First-principles data

Q: What does HISS give for Rh8Cr(110) (space group I4/mmm) (11.3 Å thick film) (remark: doubtful: it includes the strain energy of another functional's geometry)?
A: The E_surf is 2.63 J m⁻².